First-principles data

With PBE, we obtain for the (001) surface of rock salt indium mononitride (space group Fm-3m) (t_film = 9.3 Å) (remark: doubtful: it includes the strain energy of another functional's geometry) an E_surf of 0.67 J m⁻².
Calculations on the (11-20) surface of LiGaS2 (space group R3m) (5.4 Å film) with PBE yield an E_surf of 0.26 J m⁻².